Computed values

| crystal | case | method | result |
|---|---|---|---|
| 2H-AlN | substitutional vanadium impurity at the Al site, charge state 0, S = 1, approximately C_3v symmetry | PBEsol on HSE06 geometries | total spin-up minus spin-down population of the Al atoms 0.10 electrons; total spin-up minus spin-down population of the N atoms 0.13 electrons; total spin-up minus spin-down population of the V atoms 1.77 electrons |
| α-Al2O3 | complex formed by a substitutional Y impurity at the Al site and a substitutional Y impurity at the Al site, -1 charge state, S = 1/2, symmetry close to C1 | r2SCAN on HSE06 geometries | total spin-up minus spin-down population of the Al atoms 0.08 electrons; total spin-up minus spin-down population of the O atoms 0.37 electrons; total spin-up minus spin-down population of the Y atoms 0.55 electrons |